{"compound": "4H-carborundum", "system": "pair made of a C vacancy and a vanadium atom occupying a Si lattice site, 4H polytype, charge 0, spin 1/2, on the hexagonal site of C and the hexagonal site of Si, about Cs symmetry, nucleus: Si with 3 C at 1.88 to 1.93 Å, 2.72 Å from the atom with the most spin", "method": "hybrid DFT (HSE06)", "net unpaired spin inside the atomic Voronoi polyhedron [electrons]": -0.181, "Ns↑ − Ns↓ in the atom's PAW sphere [electrons]": -0.026, "atomic p spin population ρp (PAW sphere) [electrons]": -0.072, "atomic d spin population ρd (PAW sphere) [electrons]": -0.001}
{"compound": "HfZrO4", "space_group": "Pc", "system": "W on Hf's site next to a vacancy of O, polar orthorhombic phase, Hf and Zr in alternate (001) planes, charge +3, spin 1/2, on the O site with 2 Hf and 2 Zr at a mean 2.19 Å, about C1 symmetry, nucleus: O with 1 W at 1.81 Å, 1 Hf at 2.38 Å and 1 Zr at 2.40 Å, 1.81 Å from the atom with the most spin", "method": "r2SCAN on HSE06 geometries", "net unpaired spin inside the atomic Voronoi polyhedron [electrons]": -0.008}
{"compound": "hafnium dioxide", "space_group": "Pca21, No. 29", "system": "pair made of an O vacancy and a Sr atom occupying a Hf lattice site, charge +1, spin 1/2, on the O site with 3 Hf at a mean 2.10 Å, about C1 symmetry, nucleus: Hf with 7 O at 2.07 to 2.23 Å, 2.07 Å from the atom with the most spin", "method": "DD-PBE0 on HSE06 geometries", "remark": "this charge is never the stable one; the electron may be partly the host's own", "net unpaired spin inside the atomic Voronoi polyhedron [electrons]": -0.005}
{"compound": "diamond cubic elemental silicon", "space_group": "Fd-3m, No. 227", "system": "pair made of a Se substitutional and a B substitutional, charge 0, spin 1/2, about Cs symmetry, nucleus: Si with 4 Si at 2.36 to 2.37 Å, 5.87 Å from the atom with the most spin, mean of 2 alike", "method": "r2SCAN on HSE06 geometries", "remark": "probably depends on the cell's size", "net unpaired spin inside the atomic Voronoi polyhedron [electrons]": 0.006}